First-principles data

* interstitial H near the interface of amorphous Al2O3 on amorphous In3GaZn2O8, 3.2 Å into the amorphous Al2O3 from interface 1, bonded to 1 O at charge +1, bonded to 2 Al + 1 Zn at charge -1: TASK (remark: one site in one model; one charge is only metastable; its depth differs with its charge; the same calculation in HSE06 missed its lab check) (+1/-1) charge transition level above the a-In3GaZn2O8 VBM 3.07 eV